Simulation summary

## Sc2Mn2CSi2 (I4/mmm)
DFT-PBEsol results
density of states within about 0.4 eV of the Fermi level: 0.798 states/eV per atom
spin polarisation near the Fermi level: -2.68 %
largest spin moment on one atom: 0.499 μB

## palladium platinum antimonide (PdPtSb2) (P-3m1), neutral Pd_{Sb} defect, 36-atom cell
rev-vdW-DF2 results
density of states within about 0.4 eV of the Fermi level: 0.509 states/eV per atom

## HfTaSe2Te2 (C2/m)
rVV10 results
density of states within about 0.4 eV of the Fermi level: 0.494 states/eV per atom

## ordered Sn0.6Si0.4 (Cm), neutral V_{Sn} defect (site 5 of 6), 30-atom cell
BLYP results
density of states within about 0.4 eV of the Fermi level: 0.256 states/eV per atom

## lanthanum gold bromide (La4AuBr5) (C2/m)
DFT-HSE06 results
density of states within about 0.4 eV of the Fermi level: 0.399 states/eV per atom

## Hf4ZrS8Te2 (P3m1), neutral S vacancy (site 4 of 8), 45-atom cell
DFT-r2SCAN results
density of states within about 0.4 eV of the Fermi level: 0.306 states/eV per atom

## Pb2TiNbO6 (Fm-3m), Al substituting for Pb, 1 in 8
DFT-HSE06 results
density of states within about 0.4 eV of the Fermi level: 0.180 states/eV per atom

## MoAl5 (P6322)
DFT-HSE06 results
density of states within about 0.4 eV of the Fermi level: 0.153 states/eV per atom

## L12 trinickel silicide, Mg_{Ni} defect, 1 in 24
DFT-r2SCAN results
density of states within about 0.4 eV of the Fermi level: 0.485 states/eV per atom

## A15 V3Pd (Pm-3n)
r²SCAN+SOC results
density of states within about 0.4 eV of the Fermi level: 1.258 states/eV per atom

## Sc2AsSe (P6_3/mmc)
DFT (LDA) results
density of states within about 0.4 eV of the Fermi level: 0.442 states/eV per atom

## Ti2InN MAX phase
DFT-r2SCAN results
density of states within about 0.4 eV of the Fermi level: 0.504 states/eV per atom